Computed values

We ran PET-OMat-S (machine-learned potential) on CsCl-type TiCo ((110) in-plane biaxial strain of +2%) and found that its volume is 13.6 Å³/atom. When Mg₂Zn₃Se₄Te (No. 160) is calculated with r2SCAN+D3(BJ), the volume is 25.0 Å³/atom. We ran LDA on Rh₂Cl₂IBr₃ (No. 1) (remark: doubtful: it includes the strain energy of another functional's geometry) and found that its formation energy is -0.77 eV/atom. When Ag₂InBSe₄ (No. 82) is calculated with GGA-PBEsol, the lowest optical phonon at the zone centre (negative if imaginary) is 18.33 cm⁻¹.